First-principles data

reaction Mo(PhMe)2* → Mo(PhMe)* + PhMe* on Mo(110) precovered with 1.1 PhMe per nm², 1.75 nm² cell by rev-vdW-DF2 (remark: this method missed its lab check on clean surfaces' barriers; the barrier may be far too high, as the path may not begin at the reactant's lowest pose; the path may rise further; any barrier to entering the layer is left out; only an estimate, as no saddle converged) → E_TS relative to the gas-phase reactant -0.61 eV